1. InGaZnO₄ in the amorphous phase, O atom (bonded to 1 In, 1 Ga and 1 Zn; 2.42 Å from the defect) at an O vacancy (charge 0; the missing O was bonded to 2 Ga and 1 Zn; nearest metals Ga at 1.3 Å, Zn at 1.9 Å, Ga at 2.5 Å, Ga at 3.1 Å and Zn at 3.4 Å): r²SCAN (remark: not checked against measurements; a learned potential made the glass; with the core hole its sign may differ) O 1s binding energy shift without final-state effects, relative to the O average in the defect-free film -0.38 eV, O 1s BE shift (initial state only, same atom, defective minus pristine) -0.24 eV